Au₂In₂BiSb (space group #115), (001) in-plane biaxial strain of +1% by PET-OMat-S (machine-learned potential) -> strain energy per atom 1.025 meV/atom, mean in-plane stress σ∥ (positive = tensile) 0.618 GPa
K₂NaIrH₆ (space group #225), (110) in-plane biaxial strain of +0.8% by PBEsol -> strain energy per atom 0.349 meV/atom, mean in-plane stress σ∥ (positive = tensile) 0.539 GPa
Sc3In2GaN6 (space group P3m1), +2.25% shear strain between [1-100] and [0001] by optPBE-vdW -> strain energy per atom 1.099 meV/atom, shearing stress 1.054 GPa
α-BaHfP₂O₈, uniaxial strain ε = +0.75% along [001] by PBEsol -> strain energy per atom 0.231 meV/atom, σ (uniaxial, tension positive) 0.666 GPa
In₃Ga₂P₄As (space group #44), (001) in-plane biaxial strain of -0.5% by PBEsol -> strain energy per atom 0.376 meV/atom, mean in-plane stress σ∥ (positive = tensile) -0.512 GPa
BaBi2O4 (space group C2/m), +1.2% biaxial strain in the (100) plane by PET-OMAD-S+D3(BJ) (machine-learned potential) -> strain energy per atom 1.407 meV/atom, mean in-plane stress σ∥ (positive = tensile) 0.993 GPa
Li₂CdGeSe₂Te₂ (space group #42), (010) in-plane biaxial strain of +2% by PET-OMat-S+D3(BJ) (machine-learned potential) -> strain energy per atom 3.765 meV/atom, mean in-plane stress σ∥ (positive = tensile) 1.098 GPa
SiSe₂ (space group #122), (001) in-plane biaxial strain of +1.2% by PET-OMat-S (machine-learned potential) -> strain energy per atom 0.422 meV/atom, mean in-plane stress σ∥ (positive = tensile) 0.206 GPa
ScAl2N3 (space group I-4m2), +2% uniaxial strain along [001] by PBEsol -> strain energy per atom 1.992 meV/atom, σ (uniaxial, tension positive) 2.885 GPa
Hf₄SnPbAs₆ (space group #121), (100) in-plane biaxial strain of -0.8% by PBEsol -> strain energy per atom 2.264 meV/atom, mean in-plane stress σ∥ (positive = tensile) -2.316 GPa
CuZn₂GaTe₄ (space group #121), +1.6% biaxial (100) strain at constant perpendicular cell length by r2SCAN -> strain energy per atom 5.002 meV/atom, mean in-plane stress σ∥ (positive = tensile) 1.721 GPa
chalcopyrite CuInSe₂ (space group #122), (110) in-plane biaxial strain of +0.8% by PBEsol -> strain energy per atom 0.979 meV/atom, mean in-plane stress σ∥ (positive = tensile) 0.821 GPa
SnSi₇ (space group #115), +1% biaxial (001) strain at constant perpendicular cell length by GFN1-xTB (tight binding) -> strain energy per atom 2.459 meV/atom, mean in-plane stress σ∥ (positive = tensile) 1.671 GPa
wolframite-type ScNbO₄ (space group #13), uniaxial strain ε = -2% along [001] by r2SCAN -> strain energy per atom 3.175 meV/atom, σ (uniaxial, tension positive) -4.342 GPa
Al₃B₂P₃As₂ (space group #160), (0001) in-plane biaxial strain of -0.75% by PBEsol -> strain energy per atom 1.232 meV/atom, mean in-plane stress σ∥ (positive = tensile) -1.508 GPa
Ag2PbO2 (space group C2/c), +2.4% biaxial strain in the (010) plane by r2SCAN -> strain energy per atom 5.476 meV/atom, mean in-plane stress σ∥ (positive = tensile) 2.053 GPa